Computed values

Task: estimate the DFT-PBEsol result for YAg2Zn2 (I4/mmm) (+2.4% biaxial strain in the (110) plane, other dimensions held).
Answer: N(E) within ~0.2 eV of EF 0.546 states/eV per atom, strain energy 13.49 meV per atom and average in-plane stress (tensile positive) 4.549 GPa

Q: What does DFT-HSE06 give for K₄CdAs₂ (R3̄m) (same cell size and shape as K₄CdP₂)?
A: The computed Eg (direct) is 1.506 eV.